Computed values

[r²SCAN with semicore states] amorphous In-Ga-Zn-O (In:Ga:Zn = 3:1:1), In atom (bonded to 5 O at 2.05 to 2.41 Å), pristine, quenched model 8 (remark: such values missed their lab check, which had only other elements; a learned potential made the glass): quadrupole coupling constant C_Q of ¹¹⁵In = 137 MHz